Computed values

amorphous InGaZnO4 with a low mass density of 4.75 g cm⁻³, O atom (bonded to 2 Ga and 1 Zn at 1.85 to 2.08 Å), non-defective cell, melt-quench realization 6; r²SCAN (remark: such values missed their lab check; a learned potential made the glass); nuclear quadrupole coupling constant C_Q of ¹⁷O: 4.85 MHz; electric-field-gradient (EFG) asymmetry η: 0.57
bare W(110), surface W atom (bonded to H and 10 W; level with the adsorbate-free surface's top heavy atom; one of 6 alike) beside reacted AsH3 (split into As (on W) and 3 × H (on W)), coverage 0.88 per nm²; r2SCAN+rVV10 (remark: other products may be lower); W-H bond distance: 1.90 Å; shortest W–W bond: 2.68 Å; longest W-W bond distance: 3.17 Å
HfZrO4 [Pc], N on O's site, polar orthorhombic phase, Hf and Zr in alternate (001) planes, charge +2, spin 1/2, on the O site with 2 Hf and 1 Zr at a mean 2.11 Å, about C1 symmetry, nucleus: Zr with 7 O at 2.02 to 2.45 Å, 3.25 Å from the atom with the most spin; HSE06; ⁹¹Zr quadrupole coupling constant CQ: -57.7 MHz; EFG asymmetry (Vxx − Vyy)/Vzz: 0.18; integrated spin magnetization in the atom's Voronoi volume: 0.008 electrons; s-projected spin magnetization within the atom's PAW sphere: 0.002 electrons; integrated p spin density inside the atomic PAW sphere: 0.001 electrons; d-orbital spin population in the atom's PAW sphere: 0.003 electrons
reaction IrH(PF3)4(g) + 5/2 [AlCl3]2(g) + 13 H2(g) → IrAl(s) + 4 AlF3(g) + 15 HCl(g) + 4 PH3(g); r2SCAN+rVV10//rev-vdW-DF2 (remark: this method missed its lab check, putting depositions too far uphill); ΔE_elec of reaction: 10.63 eV; reaction Gibbs energy at 200 °C with all gaseous species at partial pressures of 1 bar: 4.77 eV; reaction Gibbs energy at 300 °C with all gaseous species at partial pressures of 1 bar: 3.57 eV; reaction Gibbs energy at 400 °C with all gaseous species at partial pressures of 1 bar: 2.41 eV
gas-phase dissociative ionization e⁻ + MeSO3H → CH2SO2OH⁺ (as loosely held pieces) + H + 2 e⁻, parent molecule: methanesulfonic acid; ωB97M-V//ωB97X-D3(BJ) (remark: not checked against measurements; DFT may falsely share the charge between the ion's pieces); minimum energy thermochemically required for the reaction at 0 K: 11.12 eV
a-SiO2 slab with 4.1 surface OH per nm², reaction [C8H10O2Si]H* + RuO4 → [C8H10O2Si]ORuO2(OH)* at a full inhibitor layer of trimethoxy(phenyl)silane (bound by SiPh(OMe)3 + H* → SiC8H11O2* + CH4O; 2.1 per nm²), supercell area 1.45 nm², p_gas = 10 Pa; transition-state theory on HSE06-D3(BJ)//r2SCAN+rVV10 (remark: not checked against measurements; its electronic state is in doubt; one patch of a glass that a learned potential made; the slab has a lower form; with estimated vibrations); Arrhenius activation energy of the surface reaction starting from the adsorbed state at 250 °C: 0.68 eV; base-10 logarithm of the unimolecular rate constant from the adsorbed state in s⁻¹ at 250 °C: 4.8; log10(k_rev/s⁻¹) at 250 °C: -12.0; log10 γ (γ = reaction probability per collision) at 250 °C: -6.5
fluorinated α-Al2O3 (0001) surface with an F coverage of 10.2 nm⁻², reaction Al(CH3)2* + F* + CH4(g) → Al(CH3)3* + HF(g) at a top Al atom (originally bonded to 3 F and 3 O), with surface reconstruction, 1.37 nm² surface cell; HSE06-D3(BJ)//r2SCAN+rVV10 (remark: not checked against measurements; a state may be metastable; the starting site has a lower form; the surface has many rebuilt forms, and lower ones may exist); reaction energy for uptake of the ligand: 2.01 eV
elementary step NH2* → NH* + H* on NH-precovered Mo(110) (12.5 NH/nm²), periodic surface cell of 1.12 square nanometres; r2SCAN+rVV10//rev-vdW-DF2 (remark: the same calculation in rev-vdW-DF2 missed its lab check on clean surfaces' barriers; the barrier may be too high, as the path starts above the reactants' lowest state); activation energy from the adsorbed reactant: 1.09 eV; transition-state destabilization relative to the clean surface, both energies referenced to the gas (positive = less stable): 1.22 eV
w-AlN:Lu with Lu at 16.7% of cation sites, (0001) film, equibiaxial strain +3%, one SQS realization (Al40Lu8N48), single polarization domain; r2SCAN+rVV10 (remark: not checked against measurements); e33: 2.56 C/m2; e31: -0.57 C/m2; e15: -0.12 C/m2; substrate-clamped piezoelectric coefficient (e31,f): -1.85 C/m2
SiN(C(CH3)(NCH(CH3)2))(CH(CH3)2) on Si-terminated NiSi2(111); optB88-vdW//rev-vdW-DF2 (remark: the same calculation in rev-vdW-DF2 missed its lab check); formation energy ΔEf with respect to gaseous CH4, NH3, SiH4 and H2: 5.43 eV
gas-phase abstraction reaction of H atoms with BBr3 to give BBr2 and HBr; PW6B95-D3(BJ)//ωB97X-D3(BJ) (remark: the same calculation in ωB97M-V missed its lab check on activation energies); enthalpy of the doublet transition state relative to the separated reactants at 298 K: 58.3 kJ mol⁻¹
V_Zr on the Al/Zr-terminated (001) surface of CrB-type ZrAl, ideal bulk-truncated surface; r2SCAN + transition-state theory with r2SCAN vibrations (remark: this method missed its lab check on pure metals' adatoms; its lowest form is Al vacancy plus Al on Zr's site; may include the magnetism of the slab's underside; uses lower magnetic states in which it wasn't relaxed; this ideal face wouldn't be stable in equilibrium); decimal logarithm of the defect diffusivity in cm²/s for surface migration along [100] at 300 °C: -18.8; log10 surface mass diffusivity δD [cm³/s], stoichiometric crystal, [100] direction, 100 °C: -46.1; log10 surface mass diffusivity δD [cm³/s], stoichiometric crystal, [100] direction, 300 °C: -33.1; log10 surface mass diffusivity δD [cm³/s], stoichiometric crystal, [100] direction, 400 °C: -29.5